zinc-blende CdTe in F-43m, Y on Cd's site, charge +1, atom: Cd with 4 Te at 2.82 to 2.89 Å, 4.7 Å from the defect by r²SCAN ΔSCF (remark: such values missed their lab check, which had only other elements) -> ΔE_B(Cd 3d) relative to the perfect crystal 0.30 eV, initial-state term of ΔE_B(Cd 3d) (defective minus perfect crystal) 0.30 eV, core-hole screening component of the cadmium 3d XPS chemical shift vs. the defect-free crystal 0.00 eV
gaseous AlH(PH3), name: hydrido(phosphine)aluminium by binary-encounter-Bethe (BEB) theory on G0W0 levels//ωB97X-D3(BJ) (remark: not checked against measurements) -> k_iz (Maxwellian, T_e = 2 eV) 1.4e-15 m³/s, k_iz (Maxwellian, T_e = 3 eV) 6.8e-15 m³/s, k_iz (Maxwellian, T_e = 5 eV) 2.9e-14 m³/s, k_iz (Maxwellian, T_e = 10 eV) 1.1e-13 m³/s
gas-phase dissociative ionization e⁻ + Sc(NMe2)2(OH) → Sc(NMe2)2 + OH⁺ + 2 e⁻ by PBE0-D3(BJ)//ωB97X-D3(BJ) (remark: not checked against measurements) -> thermodynamic energy threshold E_thr at 0 K 18.31 eV
amorphous Al3O3N, reaction Al-O + HCl → Al-Cl + H-O of one molecule with one Al-O bond, at one 1.76 Å bond picked as typical, with the attacked Al bonded to 2 O and 2 N, and the leaving O to 3 Al at angles of 93° and 137° to the bond by r²SCAN+rVV10 (remark: this method missed its lab check on reaction energies; a learned potential made the glass; other bonds change too; the search is unsure in glasses with a metal; the attacked bond doesn't fully break) -> energy of reaction from the separated gas molecule and glass, negative when energetically favored 1.96 eV
SiH3SiHSiH3 adsorbed on Si-terminated tetragonal MoSi2(112) precovered with 3.6 (Cp) per nm², lateral cell area: 1.65 nm² by r²SCAN+rVV10//rev-vdW-DF2 (remark: the same calculation in rev-vdW-DF2 missed its lab check on clean surfaces; the layer rearranges into a higher form than its reference, and a lower one may exist; the search may have missed a lower arrangement of the layer) -> formation energy ΔE_f with respect to gaseous SiH₄ and H₂ 0.30 eV
a shorted capacitor of polar (Pca21) ZrO2 (001) between Mo(110) electrodes, 8 cation planes thick, bcc Mo strained to fit the film, abrupt single-domain model, polarization counted from cubic fluorite, with 1/2 O added for each outermost cation at its top interface, polarized away from the top interface by r²SCAN+rVV10 (remark: not checked against measurements) -> mid-film out-of-plane polarization as a fraction of the bulk value 102 %
indium gallium oxide (amorphous, 1 In per 2 Ga), Ga atom (bonded to 4 O; 2.88 Å from the defect) at interstitial H (charge +1; as a hydroxyl; nearest metals Ga at 2.4 Å, Ga at 2.5 Å, In at 2.6 Å, Ga at 2.9 Å and In at 3.3 Å) by r²SCAN (remark: not checked against measurements; a learned potential made the glass; includes a lasting rearrangement of the glass; without the cell's charged background, about 0.2 eV higher per unit of positive charge; with the core hole its sign may differ) -> Ga 1s BE shift (initial state only) vs. mean Ga BE of the defect-free film -0.16 eV, initial-state ΔBE(Ga 1s) vs. the same atom without the defect -0.07 eV
gallium zinc oxide (amorphous, 2 Ga per 1 Zn), H on metal at an O vacancy holding one H (charge -1; with two electrons trapped on metals) by HSE06 on r²SCAN geometries (remark: such values missed their lab check, which had only other elements; a learned potential made the glass; some sites may ionize in a larger cell; some sites include a lasting rearrangement of the glass) -> magnitude of the ²H NQCC C_Q, 26-site average 0.073 MHz, minimum magnitude of the ²H quadrupolar coupling constant C_Q over 26 sites 0.036 MHz, ²H C_Q magnitude (max. of 26 sites) 0.096 MHz, 1σ variation over 26 sites in the unsigned ²H NMR quadrupolar coupling C_Q 0.017 MHz, mean absolute value of C_Q(H-2) over the 5 sites bonded to 1 Ga 0.076 MHz, mean absolute value of C_Q(H-2) over the 8 sites bonded to 2 Ga 0.076 MHz